gas-phase dissociation PH2(NEt2)⁺ → PH2 + NEt2⁺ (rearranged) | ωB97M-V//ωB97X-D3(BJ) (remark: not checked against measurements) | 0 K dissociation energy 0.23 eV
gas-phase dissociation FeCp(CO)2⁺ → Fe(CO)2 + Cp⁺ | ωB97M-V//ωB97X-D3(BJ) (remark: not checked against measurements) | 0 K dissociation energy 5.33 eV
the gas-phase dissociation Fe(C6H6)⁺ → Fe⁺ + C6H6 | ωB97M-V//ωB97X-D3(BJ) (remark: not checked against measurements; unsure, as CCSD(T) disagrees; a structure keeps a stray imaginary mode; a ground state's spin is unsure) | 0 K dissociation energy 2.94 eV
unimolecular decomposition of the free TiI cation to I + Ti⁺ | ωB97M-V//ωB97X-D3(BJ) (remark: not checked against measurements; unsure, as CCSD(T) disagrees; includes a large, rough spin-orbit shift) | 0 K dissociation energy 2.62 eV
formation of S(O)H⁻ and H from the weakly bound fragment complex S(O)H₂⁻ in the gas phase | ωB97M-V//ωB97X-D3(BJ) (remark: not checked against measurements) | 0 K dissociation energy 1.96 eV
the gas-phase dissociation SnCl4(NMe3)⁺ (in loosely held pieces) → SnCl4 + NMe3⁺ | ωB97M-V//ωB97X-D3(BJ) (remark: not checked against measurements) | 0 K dissociation energy 0.33 eV
the gas-phase dissociation WOI⁻ → WI + O⁻ | ωB97M-V//ωB97X-D3(BJ) (remark: not checked against measurements; a ground state's spin is unsure) | 0 K dissociation energy 7.92 eV
the gas-phase dissociation GaMe(PH3)⁺ → GaMe + PH3⁺ | ωB97M-V//ωB97X-D3(BJ) (remark: not checked against measurements) | 0 K dissociation energy 2.93 eV